Task: estimate the r2SCAN result for substitutional cadmium on the copper site in CaCuO₂ [#123] (25% Cd).
Answer: lattice constant a 3.936 Å, lattice constant c 3.151 Å, mean distance from the doped site to its 4 nearest neighbours 2.134 Å and change in volume per atom 5.012 %

Q: What does LDA give for substitutional scandium on the titanium site in Mn₄MoTi [#216] (1 in 4)?
A: The density of states within about 0.4 eV of the Fermi level is 1.467 states/eV per atom.

Task: estimate the vdW-DF-cx result for F₅SrTi [#15].
Answer: calculated widest gap near the Fermi level 4.688 eV and calculated gap between filled and empty levels 0.288 eV

Task: estimate the HSE06 result for substitutional strontium on the lanthanum site (7-fold site) in La₅O₉Y [#157] (1 in 10).
Answer: calculated widest gap near the Fermi level 5.027 eV, calculated gap between filled and empty levels 0.000 eV, net spin moment of the cell 1 μB and largest spin moment on one atom 0.153 μB

Q: What does HSE06 give for the (11-20) surface of BaCaAs2 [P-6m2] (11.8 Å film)?
A: The surface energy is 0.78 J/m2.

Task: estimate the rVV10 result for substitutional cadmium on the indium site (next to 1 In and 3 Se) in GaIn₂Se₃ [#12] (1 in 12).
Answer: calculated widest gap near the Fermi level 0.572 eV and calculated gap between filled and empty levels 0.000 eV

Q: What does r2SCAN give for substitutional lead on the titanium site in Al₂OTi₆ [#225] (1 in 24)?
A: The lattice constant a is 8.200 Å, the mean distance from the doped site to its nearest neighbour is 2.673 Å and the change in volume per atom is 2.150 %.

Task: estimate the r2SCAN+SOC result for a neutral Rh-on-Si antisite in IrRhCuSi [F-43m] (32-atom cell).
Answer: density of states within about 0.4 eV of the Fermi level 0.568 states/eV per atom

Q: What does PBEsol give for the (010) face of K₄O₄Th [#12] (5.6 Å film)?
A: The surface energy is 0.70 J/m2.

Task: estimate the AM05 result for cubic BaFeO₃ [#221].
Answer: density of states within about 0.4 eV of the Fermi level 0.248 states/eV per atom and largest spin moment on one atom 2.936 μB

Q: What does HSE03 give for ordered PbS₀.₂₅Se₀.₅Te₀.₂₅ [#160]?
A: The calculated band gap is 0.76 eV.

Q: What does r2SCAN give for the (10-10) surface of kotulskite (PdTe) [P63/mmc] (10.8 Å film)?
A: The mean distance to the nearest neighbour is 2.757 Å, the distance between the film's outermost nuclei is 9.416 Å and the shortest distance between two atoms is 2.739 Å.

Q: What does r2SCAN give for Mn₄SnTi [#216] (remark: doubtful)?
A: The density of states within about 0.4 eV of the Fermi level is 1.001 states/eV per atom, the spin polarisation near the Fermi level is 34.73 % and the largest spin moment on one atom is 1.353 μB.

Task: estimate the r2SCAN result for GeNiSiTi [#31].
Answer: volume 13.6 Å³/atom

Q: What does PBEsol give for substitutional gallium on the boron site in B₆HfV₂ [#162] (1 in 18)?
A: The substitution energy is 3.97 eV.

Q: What does rVV10 give for AuClTe₂ [#1]?
A: The bulk modulus is 35 GPa.